According to DD-PBE0, oxygen vacancy in amorphous In–Ga–Zn–O (In:Ga:Zn = 2:1:1) (structure 5, 171 atoms per cell, E<sub>F</sub> = E<sub>C</sub>, μ = ½E(O<sub>2</sub>)) (remark: a learned potential made the glass; not checked against measurements) has a lowest formation energy plus long-range migration barrier (charge +2) of 4.12 eV. According to scalar-relativistic r2SCAN, an isolated neutral F–Cr atom pair (state: lowest found, energy reference: free atoms) (remark: not checked against measurements) has an interaction energy (0.9 Å apart) of 48.18 eV, an interaction energy (1 Å apart) of 28.90 eV, an interaction energy (1.1 Å apart) of 16.12 eV, an interaction energy (1.2 Å apart) of 7.334 eV, an interaction energy (1.3 Å apart) of 1.752 eV and an interaction energy (1.4 Å apart) of -1.629 eV. According to DD-PBE0, the fluorine-on-oxygen substitutional defect in amorphous indium-gallium-zinc oxide (In:Ga:Zn molar ratio of 5:1:3) (at an O site originally bonded to In at 2.07 Å, Zn at 2.15 Å, In at 2.23 Å, In at 2.34 Å, Fermi level at the conduction band minimum, against ½F2 and ½O2) (remark: a learned potential made the glass; not checked against measurements; one site in one model; may include the glass's own relaxation; includes a lasting rearrangement of the glass) has a formation energy (charge -1) of 0.00 eV. According to PBEsol + Boltzmann transport with a constant mean free path, V<sub>2</sub>IrB<sub>2</sub> (vanadium iridium boride) (Pnnm) (structure optimized with r2SCAN, axes chosen so that b > a > c) (remark: the same calculation in r2SCAN missed its lab check; a component's sign depends on the scattering that is assumed; so anisotropic that a polycrystal's value can lie far from the mean) has an ordinary weak-field Hall coefficient at 295 K (negative if electron-like) (field along a) of -2.35 ×10⁻¹⁰ m³/C, an ordinary weak-field Hall coefficient at 295 K (negative if electron-like) (field along b) of 0.462 ×10⁻¹⁰ m³/C, an ordinary weak-field Hall coefficient at 295 K (negative if electron-like) (field along c) of -0.015 ×10⁻¹⁰ m³/C and an ordinary weak-field Hall coefficient at 295 K (negative if electron-like) (averaged over directions) of -0.633 ×10⁻¹⁰ m³/C.